formula  system  functional  remark  ¹⁷O QCC (C_Q) [MHz]  asymmetry parameter of the nuclear quadrupole interaction
underdense amorphous InGaZnO$_4$ of density 5.53 g/cm³  O atom (bonded to 3 In; 3.85 Å from the defect) at interstitial H (charge -1; as H on metal; nearest metals Ga at 1.6 Å, Zn at 1.7 Å, Ga at 3.1 Å, Ga at 3.1 Å and Ga at 3.1 Å)  r2SCAN  such values missed their lab check; a learned potential made the glass; usually not the lowest form at this charge  2.57  0.20